formula	symmetry	theory	result
thallium copper thorium selenide (Tl2Cu2ThSe4)	C2/m	r2SCAN+rVV10	Th 5f electron count per atom (filled states) 0.7; band center ε_5f − E_VBM of occupied Th states -1.76 eV; Se 4p electron count per atom (filled states) 4.6; band center ε_4p − E_VBM of occupied Se states -2.99 eV
nickel iridium boride (NiIrB)	F-43m	DFT-r2SCAN	average Bader charge of Ni 0.26 e; average Bader charge of Ir -0.43 e; average Bader charge of B 0.17 e
Y6PSe3S2	C2/m	DFT-r2SCAN	mean Bader atomic volume of yttrium 15.7 Å^3; mean Bader atomic volume of phosphorus 30.1 Å^3; mean Bader atomic volume of selenium 31.8 Å^3; mean Bader atomic volume of sulfur 27.4 Å^3
yttrium rhodium telluride (Y3RhTe)	P21/m	r2SCAN+rVV10	EFG Vzz (Rh) -10.8 ×10²¹ V/m²; EFG asymmetry (Rh) 0.74; EFG Vzz (Te) -8.98 ×10²¹ V/m²; EFG asymmetry (Te) 0.54